Simulation summary

[HISS] 4H-SiC (No. 186), oxygen-nitrogen pair (OC–NC), both defect sites at hexagonal (h) C positions, net magnetization 0 μB in charge state +3 and 1 μB in charge state +2 (remark: the pair isn't bound at some charges; one vibration describes it poorly; such values missed their lab check): dimensionless Huang–Rhys coupling constant S for the defect relaxing in charge state +3 from its charge +2 geometry = 25, energy of the effective phonon mode at charge +3, 1D configuration coordinate for the +3/+2 transition = 50 meV, dimensionless Huang–Rhys coupling constant S for the defect relaxing in charge state +2 from its charge +3 geometry = 11, energy of the effective phonon mode at charge +2, 1D configuration coordinate for the +3/+2 transition = 49 meV, 0 K emission peak width (FWHM) for capture of a VBM hole by the +2 charge state = 0.41 eV
[DD-r2SCAN] quartz (SiO2) (No. 154), phosphorus-boron pair (PSi–BSi), spin-polarized, total moment 1 μB at charge state -1 and 0 μB at charge state -2, not the lowest-energy structure but a metastable one at charge state -2 (remark: one charge is never the lowest (negative U); the pair isn't bound at some charges; one vibration describes it poorly; such values missed their lab check): dimensionless Huang–Rhys coupling constant S for the defect relaxing in charge state -1 from its charge -2 geometry = 54, energy of the effective phonon mode at charge -1, 1D configuration coordinate for the -1/-2 transition = 43 meV, dimensionless Huang–Rhys coupling constant S for the defect relaxing in charge state -2 from its charge -1 geometry = 84, energy of the effective phonon mode at charge -2, 1D configuration coordinate for the -1/-2 transition = 27 meV, 0 K emission peak width (FWHM) for capture of a VBM hole by the -2 charge state = 0.68 eV
[HISS] monoclinic Ga2O3, vacancy-titanium pair (VO–TiGa), Ga site with 6 O neighbours at a mean 2.00 Å and O site with 4 Ga neighbours at a mean 2.01 Å, magnetic moment 1 μ_B at q = +2 and 0 μ_B at q = +1, metastable configuration at q = +1 (remark: one charge is never the lowest (negative U); it has rearranged away from the named sites; the pair isn't bound at some charges; one vibration describes it poorly; from an extrapolated curve; such values missed their lab check): dimensionless Huang–Rhys coupling constant S for the defect relaxing in charge state +1 from its charge +2 geometry = 120
[HISS] monoclinic HfO2 (P21/c), Ti on Hf's site next to interstitial H, net spin 1 μB at charge 0 and 0 μB at charge -1, in a metastable form at charge 0 (remark: one charge is never the lowest (negative U); a lower electronic state was found; one vibration describes it poorly; such values missed their lab check): dimensionless Huang–Rhys coupling constant S for the defect relaxing in charge state 0 from its charge -1 geometry = 37, energy of the effective phonon mode at charge 0, 1D configuration coordinate for the 0/-1 transition = 107 meV, dimensionless Huang–Rhys coupling constant S for the defect relaxing in charge state -1 from its charge 0 geometry = 26, energy of the effective phonon mode at charge -1, 1D configuration coordinate for the 0/-1 transition = 86 meV
[DD-r2SCAN] cubic ZnTe (No. 216), chlorine incorporated on the tellurium sublattice (ClTe), total magnetic moment 1 μB for q = 0 and 0 μB for q = -1 (remark: one charge is never the lowest (negative U); one vibration describes it poorly; such values missed their lab check): dimensionless Huang–Rhys coupling constant S for the defect relaxing in charge state 0 from its charge -1 geometry = 52, energy of the effective phonon mode at charge 0, 1D configuration coordinate for the 0/-1 transition = 11 meV, energy of the effective phonon mode at charge -1, 1D configuration coordinate for the 0/-1 transition = 21 meV, 0 K emission peak width (FWHM) for capture of a VBM hole by the -1 charge state = 0.15 eV
[HISS] α-Al2O3 (No. 167), hydrogen-zinc pair (H_i–Zn_Al), total magnetic moment 2 μB for q = +2 and 1 μB for q = +1 (remark: it has rearranged away from the named sites; one vibration describes it poorly; from an extrapolated curve; such values missed their lab check): dimensionless Huang–Rhys coupling constant S for the defect relaxing in charge state +2 from its charge +1 geometry = 64